Calculated properties

compound	symmetry	system	theory	remark	result
rhombohedral AuSb (11-20) surface	R-3m, rhombohedral	8.2 Å thick	r²SCAN	-	surface energy 0.5 J/m²
rhombohedral Ga4PtRu3	R-3m, rhombohedral	substitutional cadmium on the gallium site (Cd_Ga) (14-fold site), substituted fraction x = 1/16	r²SCAN+SOC	doubtful: it includes the strain energy of another functional's geometry	substitution energy 1.6 eV